Relaxed structures from a DFT study of Se on Si's site at the Frank partial of interstitial type in Si (Fd-3m)

They can include metastable forms and reference structures, such as a clean host or a free molecule. Learned potentials proposed many of the starting structures, and made any amorphous part.

The defect in the dipole's cell (SeSi623), relaxed in r2SCAN:
624
Lattice="20.0514 -20.3168 -0.0005 20.2121 20.3168 -0.0013 0 0 15.3992" pbc="T T T"
Si 25.353 -12.412 0.013
Si 25.365 -10.073 0.042
Si 18.645 -9.764 0.018
Si 14.121 -9.156 0.011
Si 20.892 -9.023 0.032
Si 14.141 -6.765 0.045
Si 29.924 -6.666 0.045
Si 29.957 -4.307 0.013
Si 25.577 6.788 0.05
Si 18.8 9.021 0.033
Si 25.586 9.184 0.008
Si 21.048 9.772 0.017
Si 14.322 10.056 0.048
Si 14.328 12.403 0.015
Si 27.651 -9.557 0.076
Si 27.645 -7.185 0.075
Si 20.914 -6.673 0.063
Si 23.19 -5.999 0.073
Si 16.377 -5.894 0.063
Si 23.226 -3.625 0.099
Si 16.395 -3.514 0.111
Si 25.506 -2.945 0.108
Si 11.805 -2.808 0.119
Si 18.676 -2.736 0.114
Si 27.633 0.194 0.125
Si 21.06 2.749 0.117
Si 27.904 2.791 0.116
Si 23.341 3.527 0.113
Si 16.463 3.602 0.128
Si 23.344 5.911 0.063
Si 16.503 5.979 0.089
Si 9.781 6.551 0.119
Si 18.782 6.669 0.07
Si 12.046 7.13 0.103
Si 12.042 9.51 0.078
Si 25.417 -0.526 0.185
Si 18.739 -0.364 0.18
Si 21.023 0.376 0.177
Si 14.175 2.891 0.157
Si 9.761 4.156 0.17
Si 14.186 0.472 0.271
Si 11.922 -0.295 0.424
Si 8.293 -1.336 1.476
Si 6.005 -1.135 1.605
Si 31.206 1.341 1.616
Si 5.948 1.126 1.662
Si 33.524 1.164 1.704
Si 22.067 18.35 1.745
Si 19.73 -19.148 1.769
Si 6.383 -4.76 1.847
Si 8.503 -3.629 1.845
Si 35.715 -1.917 1.805
Si 33.57 -1.096 1.784
Si 3.836 1.952 1.751
Si 37.794 1.979 1.758
Si 22.12 16.009 1.842
Si 19.918 19.159 1.771
Si 24.116 -16.066 1.876
Si 17.553 -15.996 1.858
Si 19.748 -15.21 1.869
Si 26.442 -13.261 1.939
Si 13.079 -13.192 1.887
Si 19.746 -12.88 1.905
Si 15.265 -12.223 1.902
Si 21.98 -12.162 1.92
Si 15.277 -9.865 1.933
Si 10.814 -9.559 1.901
Si 17.507 -9.013 1.948
Si 10.859 -7.182 1.893
Si 33.308 -4.716 1.899
Si 35.6 -4.23 1.875
Si 28.84 -3.461 1.909
Se 28.663 -1.102 1.887
Si 31.177 3.669 1.874
Si 6.361 4.732 1.899
Si 33.3 4.799 1.865
Si 28.852 7.231 1.901
Si 22.2 9.033 1.944
Si 28.891 9.609 1.898
Si 24.426 9.894 1.927
Si 17.699 12.157 1.917
Si 24.43 12.252 1.89
Si 19.933 12.886 1.899
Si 26.613 13.232 1.871
Si 13.239 13.268 1.938
Si 19.925 15.218 1.86
Si 28.74 -10.457 2.011
Si 21.997 -9.831 1.954
Si 24.269 -9.221 1.97
Si 30.996 -7.517 1.999
Si 24.278 -6.868 1.994
Si 17.528 -6.651 1.984
Si 26.554 -6.293 2.008
Si 12.984 -6.023 1.973
Si 19.793 -5.879 1.995
Si 26.561 -3.911 2.019
Si 12.975 -3.588 2.034
Si 19.835 -3.514 2.033
Si 22.129 -2.788 2.041
Si 15.239 -2.733 2.043
Si 24.515 2.74 2.039
Si 19.902 3.528 2.036
Si 19.927 5.893 1.997
Si 26.745 6.043 1.974
Si 13.114 6.2 2.033
Si 22.19 6.669 1.982
Si 15.393 6.825 2.01
Si 8.695 7.483 2.029
Si 15.41 9.19 1.975
Si 17.685 9.82 1.954
Si 10.956 10.424 2.006
Si 22.193 -0.41 2.108
Si 17.593 0.422 2.11
Si 17.612 2.798 2.055
Si 10.797 3.151 2.13
Si 26.779 3.595 2.054
Si 13.077 3.794 2.072
Si 15.321 -0.339 2.168
Si 24.489 0.34 2.163
Si 10.879 0.715 2.425
Si 8.824 -0.068 3.338
Si 5.022 -1.923 3.552
Si 30.593 0.293 3.624
Si 7.149 1.594 3.582
Si 34.628 1.954 3.592
Si 20.746 -18.345 3.697
Si 32.293 -1.497 3.7
Si 2.864 -1.159 3.659
Si 36.806 -1.136 3.688
Si 2.833 1.153 3.675
Si 36.783 1.179 3.669
Si 18.895 18.358 3.695
Si 20.827 -16.003 3.788
Si 23.044 -15.269 3.804
Si 16.463 -15.221 3.788
Si 23.076 -12.957 3.842
Si 16.433 -12.897 3.822
Si 18.647 -12.094 3.834
Si 11.964 -10.204 3.83
Si 9.71 -6.53 3.808
Si 5.176 -4.211 3.762
Si 9.729 -4.141 3.792
Si 32.218 -3.829 3.814
Si 7.446 3.877 3.821
Si 34.504 4.246 3.783
Si 30.016 4.253 3.836
Si 30.007 6.62 3.828
Si 32.141 7.756 3.818
Si 27.744 10.263 3.824
Si 21.048 12.114 3.826
Si 27.785 12.626 3.801
Si 23.26 12.925 3.811
Si 16.606 12.964 3.836
Si 23.22 15.246 3.771
Si 16.627 15.28 3.797
Si 18.844 16.015 3.78
Si 25.356 -12.405 3.865
Si 25.37 -10.064 3.895
Si 18.656 -9.751 3.869
Si 27.656 -9.543 3.935
Si 14.127 -9.148 3.861
Si 20.906 -9.005 3.883
Si 27.645 -7.165 3.941
Si 14.143 -6.759 3.894
Si 20.941 -6.65 3.915
Si 29.902 -6.569 3.926
Si 23.225 -5.963 3.925
Si 16.38 -5.891 3.913
Si 29.913 -4.164 3.942
Si 23.346 5.911 3.907
Si 16.503 5.979 3.937
Si 18.782 6.669 3.918
Si 25.578 6.792 3.891
Si 18.801 9.021 3.881
Si 25.587 9.186 3.853
Si 12.04 9.514 3.93
Si 21.049 9.772 3.864
Si 14.32 10.057 3.896
Si 14.328 12.403 3.86
Si 23.303 -3.576 3.952
Si 16.398 -3.512 3.959
Si 25.613 -2.874 3.962
Si 11.805 -2.808 3.969
Si 18.68 -2.734 3.961
Si 18.745 -0.364 4.023
Si 25.845 -0.438 4.026
Si 21.032 0.376 4.013
Si 21.065 2.749 3.96
Si 14.175 2.891 4.006
Si 27.98 2.935 4.029
Si 23.347 3.528 3.951
Si 16.463 3.603 3.976
Si 9.76 4.157 4.02
Si 9.78 6.552 3.97
Si 12.045 7.134 3.954
Si 14.186 0.472 4.12
Si 11.921 -0.295 4.274
Si 28.262 0.477 4.333
Si 8.29 -1.335 5.326
Si 6.001 -1.135 5.455
Si 33.674 -1.095 5.538
Si 5.945 1.126 5.512
Si 33.749 1.168 5.539
Si 31.5 1.479 5.465
Si 19.731 -19.145 5.617
Si 35.79 -1.935 5.602
Si 3.833 1.953 5.6
Si 37.796 1.984 5.607
Si 22.066 18.351 5.593
Si 19.915 19.16 5.615
Si 24.116 -16.066 5.726
Si 17.558 -15.99 5.706
Si 19.754 -15.202 5.717
Si 13.101 -13.166 5.742
Si 10.859 -7.179 5.745
Si 6.382 -4.759 5.696
Si 33.308 -4.716 5.736
Si 35.606 -4.239 5.718
Si 8.502 -3.629 5.694
Si 6.361 4.733 5.749
Si 33.34 4.834 5.729
Si 24.43 12.252 5.739
Si 19.934 12.886 5.746
Si 26.612 13.233 5.721
Si 19.926 15.217 5.707
Si 22.121 16.01 5.69
Si 26.443 -13.259 5.789
Si 19.756 -12.87 5.754
Si 15.281 -12.207 5.754
Si 21.991 -12.145 5.77
Si 15.286 -9.853 5.784
Si 22.016 -9.809 5.804
Si 10.814 -9.554 5.754
Si 24.292 -9.184 5.821
Si 17.514 -9.004 5.798
Si 30.993 -7.495 5.846
Si 24.32 -6.818 5.849
Si 17.535 -6.643 5.832
Si 12.984 -6.022 5.823
Si 19.8 -5.871 5.842
Si 31.224 3.752 5.756
Si 19.928 5.893 5.844
Si 26.726 6.087 5.837
Si 22.19 6.67 5.827
Si 28.846 7.248 5.761
Si 22.2 9.033 5.791
Si 15.411 9.19 5.822
Si 28.889 9.62 5.755
Si 17.685 9.821 5.802
Si 24.426 9.895 5.775
Si 17.7 12.157 5.763
Si 13.241 13.27 5.779
Si 28.742 -10.454 5.863
Si 26.601 -6.203 5.869
Si 26.651 -3.792 5.897
Si 12.975 -3.588 5.883
Si 19.846 -3.507 5.875
Si 28.916 -3.121 5.93
Si 22.145 -2.778 5.877
Si 15.24 -2.732 5.89
Si 22.239 -0.402 5.91
Si 24.556 0.352 5.917
Si 17.613 2.798 5.901
Si 24.513 2.755 5.879
Si 19.904 3.529 5.88
Si 26.745 3.664 5.908
Si 13.076 3.794 5.921
Si 13.113 6.2 5.881
Si 15.393 6.825 5.858
Si 8.697 7.485 5.88
Si 10.954 10.439 5.852
Si 15.323 -0.339 6.014
Si 17.595 0.422 5.952
Si 10.796 3.151 5.979
Si 10.875 0.715 6.275
Si 28.889 -0.677 6.351
Si 8.819 -0.068 7.189
Si 30.914 0.127 7.263
Si 5.019 -1.923 7.402
Si 7.142 1.594 7.434
Si 20.745 -18.344 7.549
Si 32.553 -1.56 7.501
Si 2.861 -1.159 7.51
Si 36.808 -1.14 7.53
Si 2.831 1.154 7.526
Si 36.831 1.174 7.544
Si 34.694 1.961 7.48
Si 18.898 18.357 7.543
Si 20.828 -16.001 7.638
Si 16.48 -15.214 7.643
Si 5.176 -4.211 7.612
Si 9.727 -4.14 7.643
Si 34.528 4.252 7.641
Si 23.22 15.245 7.62
Si 16.632 15.277 7.645
Si 18.849 16.014 7.628
Si 23.046 -15.266 7.654
Si 23.08 -12.952 7.692
Si 16.441 -12.893 7.675
Si 25.36 -12.397 7.714
Si 18.653 -12.091 7.685
Si 11.961 -10.212 7.681
Si 25.377 -10.054 7.744
Si 18.658 -9.751 7.719
Si 14.124 -9.151 7.711
Si 20.906 -9.006 7.732
Si 14.143 -6.761 7.744
Si 9.709 -6.527 7.66
Si 32.252 -3.854 7.668
Si 7.445 3.877 7.67
Si 29.971 4.216 7.682
Si 29.989 6.597 7.681
Si 32.131 7.744 7.668
Si 18.801 9.021 7.729
Si 25.579 9.202 7.711
Si 21.049 9.772 7.713
Si 14.322 10.057 7.743
Si 27.74 10.271 7.679
Si 21.048 12.114 7.675
Si 14.33 12.403 7.704
Si 27.783 12.632 7.654
Si 23.261 12.924 7.66
Si 16.608 12.962 7.685
Si 27.662 -9.527 7.782
Si 27.661 -7.145 7.789
Si 20.934 -6.654 7.764
Si 29.921 -6.557 7.786
Si 23.213 -5.968 7.776
Si 16.38 -5.891 7.761
Si 29.943 -4.156 7.814
Si 23.265 -3.591 7.807
Si 16.4 -3.511 7.805
Si 25.551 -2.88 7.827
Si 11.804 -2.808 7.818
Si 18.684 -2.733 7.803
Si 21.051 0.378 7.833
Si 21.062 2.751 7.806
Si 27.912 2.857 7.833
Si 23.339 3.53 7.796
Si 16.463 3.602 7.823
Si 23.341 5.915 7.757
Si 16.503 5.979 7.784
Si 9.781 6.551 7.819
Si 18.782 6.669 7.765
Si 25.564 6.815 7.752
Si 12.045 7.135 7.8
Si 12.04 9.517 7.774
Si 25.557 -0.454 7.939
Si 18.757 -0.362 7.855
Si 14.176 2.889 7.852
Si 9.76 4.156 7.87
Si 14.184 0.47 7.964
Si 11.92 -0.296 8.121
Si 27.801 0.332 8.141
Si 8.284 -1.335 9.178
Si 31.404 1.377 9.243
Si 5.994 -1.135 9.308
Si 33.743 -1.099 9.43
Si 5.939 1.126 9.365
Si 33.688 1.163 9.366
Si 22.064 18.35 9.445
Si 19.748 -19.148 9.481
Si 6.38 -4.756 9.548
Si 8.501 -3.628 9.545
Si 35.844 -1.941 9.476
Si 3.825 1.952 9.456
Si 37.82 1.983 9.48
Si 22.122 16.009 9.54
Si 19.913 19.157 9.469
Si 24.114 -16.066 9.576
Si 17.566 -15.991 9.562
Si 19.759 -15.202 9.57
Si 26.443 -13.259 9.637
Si 13.088 -13.19 9.588
Si 19.758 -12.871 9.606
Si 15.271 -12.22 9.602
Si 21.992 -12.146 9.62
Si 15.279 -9.864 9.633
Si 10.812 -9.557 9.603
Si 17.508 -9.012 9.647
Si 10.859 -7.18 9.594
Si 33.33 -4.73 9.59
Si 35.623 -4.243 9.572
Si 31.201 3.677 9.571
Si 6.36 4.733 9.598
Si 33.318 4.803 9.57
Si 28.839 7.242 9.61
Si 22.197 9.034 9.643
Si 28.887 9.616 9.605
Si 24.421 9.901 9.632
Si 17.702 12.155 9.613
Si 24.427 12.257 9.594
Si 19.935 12.885 9.596
Si 26.61 13.236 9.574
Si 13.252 13.26 9.632
Si 19.928 15.217 9.557
Si 28.744 -10.452 9.708
Si 22.015 -9.81 9.654
Si 24.29 -9.187 9.671
Si 31.004 -7.504 9.694
Si 24.314 -6.823 9.697
Si 17.526 -6.651 9.682
Si 26.594 -6.207 9.715
Si 12.983 -6.023 9.672
Si 19.789 -5.88 9.692
Si 26.634 -3.797 9.74
Si 12.975 -3.588 9.731
Si 19.825 -3.516 9.727
Si 22.113 -2.787 9.733
Si 15.239 -2.733 9.737
Si 17.609 2.798 9.749
Si 24.482 2.753 9.735
Si 19.898 3.528 9.727
Si 26.735 3.63 9.739
Si 19.925 5.894 9.694
Si 26.723 6.067 9.676
Si 13.116 6.196 9.726
Si 22.186 6.671 9.678
Si 15.395 6.823 9.706
Si 8.697 7.486 9.728
Si 15.413 9.188 9.67
Si 17.687 9.819 9.652
Si 10.958 10.433 9.7
Si 28.91 -3.15 9.774
Si 22.141 -0.409 9.789
Si 17.594 0.422 9.789
Si 24.403 0.354 9.828
Si 10.798 3.148 9.828
Si 13.079 3.791 9.768
Si 15.323 -0.339 9.856
Si 28.84 -0.705 10.091
Si 10.88 0.713 10.124
Si 8.824 -0.067 11.037
Si 30.854 0.094 11.087
Si 5.01 -1.921 11.257
Si 32.521 -1.576 11.335
Si 7.147 1.593 11.28
Si 34.642 1.949 11.318
Si 20.741 -18.347 11.418
Si 2.849 -1.16 11.367
Si 36.825 -1.139 11.407
Si 2.828 1.152 11.386
Si 36.795 1.175 11.388
Si 18.91 18.357 11.409
Si 20.827 -16.005 11.492
Si 23.045 -15.269 11.505
Si 16.469 -15.223 11.491
Si 23.077 -12.956 11.542
Si 16.434 -12.901 11.523
Si 18.646 -12.098 11.534
Si 11.958 -10.219 11.528
Si 9.709 -6.529 11.509
Si 5.173 -4.209 11.464
Si 9.729 -4.14 11.492
Si 32.249 -3.872 11.51
Si 7.445 3.876 11.518
Si 29.972 4.185 11.511
Si 34.512 4.242 11.487
Si 29.991 6.575 11.518
Si 32.126 7.734 11.513
Si 27.739 10.266 11.529
Si 21.046 12.114 11.528
Si 27.783 12.629 11.503
Si 23.257 12.927 11.515
Si 16.614 12.958 11.537
Si 23.217 15.248 11.475
Si 16.64 15.273 11.499
Si 18.853 16.013 11.481
Si 25.357 -12.403 11.563
Si 25.373 -10.061 11.592
Si 18.651 -9.757 11.568
Si 27.658 -9.538 11.629
Si 14.12 -9.157 11.56
Si 20.9 -9.013 11.581
Si 27.655 -7.157 11.632
Si 14.138 -6.766 11.593
Si 20.925 -6.662 11.613
Si 29.92 -6.584 11.628
Si 23.204 -5.978 11.624
Si 16.373 -5.896 11.61
Si 29.94 -4.189 11.649
Si 23.334 5.915 11.61
Si 16.503 5.979 11.636
Si 18.782 6.669 11.618
Si 25.566 6.795 11.599
Si 12.048 7.123 11.646
Si 18.8 9.021 11.582
Si 25.582 9.189 11.559
Si 12.046 9.5 11.616
Si 21.048 9.772 11.566
Si 14.325 10.051 11.593
Si 14.337 12.395 11.557
Si 23.247 -3.601 11.655
Si 16.388 -3.517 11.656
Si 25.532 -2.893 11.67
Si 11.807 -2.808 11.668
Si 18.665 -2.738 11.656
Si 18.711 -0.366 11.714
Si 20.979 0.377 11.698
Si 21.043 2.75 11.66
Si 27.905 2.836 11.664
Si 14.177 2.891 11.704
Si 23.321 3.533 11.651
Si 16.465 3.602 11.675
Si 9.76 4.154 11.718
Si 9.781 6.548 11.666
Si 25.523 -0.468 11.777
Si 14.193 0.471 11.816
Si 27.78 0.311 11.905
Si 11.927 -0.295 11.971
Si 8.291 -1.336 13.024
Si 31.356 1.358 13.093
Si 6.002 -1.135 13.154
Si 5.95 1.126 13.214
Si 33.644 1.156 13.215
Si 19.709 -19.148 13.337
Si 35.804 -1.938 13.327
Si 33.691 -1.107 13.284
Si 3.839 1.951 13.303
Si 37.767 1.976 13.339
Si 22.054 18.353 13.308
Si 19.9 19.158 13.342
Si 24.115 -16.067 13.426
Si 17.553 -15.997 13.412
Si 19.749 -15.208 13.42
Si 13.082 -13.196 13.435
Si 10.858 -7.184 13.443
Si 6.381 -4.758 13.397
Si 33.329 -4.737 13.436
Si 35.619 -4.245 13.419
Si 8.503 -3.628 13.394
Si 31.191 3.664 13.412
Si 6.361 4.73 13.447
Si 33.307 4.796 13.417
Si 28.888 9.604 13.45
Si 24.429 12.252 13.442
Si 26.61 13.235 13.423
Si 19.925 15.219 13.413
Si 22.119 16.012 13.395
Si 26.442 -13.264 13.486
Si 19.75 -12.877 13.455
Si 15.265 -12.225 13.45
Si 21.985 -12.154 13.469
Si 15.275 -9.868 13.481
Si 22.007 -9.819 13.503
Si 10.811 -9.562 13.451
Si 24.283 -9.2 13.518
Si 17.503 -9.018 13.496
Si 31.012 -7.553 13.52
Si 24.303 -6.838 13.544
Si 17.52 -6.656 13.531
Si 12.983 -6.025 13.522
Si 19.781 -5.887 13.541
Si 19.925 5.893 13.548
Si 26.726 6.046 13.526
Si 22.187 6.669 13.534
Si 28.842 7.224 13.451
Si 22.198 9.033 13.495
Si 15.411 9.189 13.524
Si 17.685 9.82 13.505
Si 24.424 9.894 13.48
Si 10.963 10.4 13.539
Si 17.699 12.157 13.469
Si 19.933 12.887 13.451
Si 13.251 13.251 13.48
Si 28.742 -10.464 13.554
Si 26.584 -6.231 13.558
Si 26.618 -3.826 13.575
Si 12.975 -3.589 13.584
Si 19.812 -3.523 13.576
Si 28.899 -3.199 13.587
Si 22.095 -2.798 13.58
Si 15.238 -2.733 13.592
Si 22.101 -0.419 13.625
Si 24.47 2.742 13.581
Si 17.61 2.798 13.605
Si 19.899 3.528 13.587
Si 26.732 3.597 13.584
Si 13.079 3.793 13.62
Si 13.115 6.199 13.58
Si 15.394 6.824 13.559
Si 8.695 7.478 13.576
Si 15.32 -0.339 13.718
Si 24.348 0.343 13.65
Si 17.59 0.422 13.66
Si 10.798 3.15 13.678
Si 28.842 -0.749 13.817
Si 10.882 0.714 13.973
Si 8.827 -0.069 14.886
Si 30.779 0.094 14.956
Si 5.024 -1.923 15.103
Si 7.152 1.593 15.132
Si 32.458 -1.57 15.194
Si 2.867 -1.159 15.213
Si 2.835 1.153 15.226
Si 34.56 1.932 15.197
Si 20.748 -18.347 15.251
Si 20.825 -16.006 15.339
Si 16.457 -15.23 15.339
Si 5.176 -4.21 15.313
Si 9.728 -4.141 15.341
Si 36.761 -1.142 15.277
Si 36.732 1.172 15.253
Si 34.498 4.233 15.337
Si 23.219 15.246 15.323
Si 18.843 16.016 15.334
Si 18.864 18.361 15.271
Si 23.043 -15.272 15.353
Si 23.073 -12.961 15.391
Si 16.425 -12.907 15.372
Si 18.638 -12.105 15.383
Si 11.959 -10.219 15.377
Si 9.709 -6.53 15.357
Si 32.245 -3.878 15.353
Si 7.447 3.877 15.369
Si 29.969 4.173 15.357
Si 29.992 6.57 15.365
Si 32.125 7.734 15.361
Si 27.742 10.263 15.374
Si 21.048 12.114 15.377
Si 27.784 12.626 15.35
Si 23.26 12.925 15.362
Si 16.606 12.965 15.392
Si 16.628 15.281 15.355
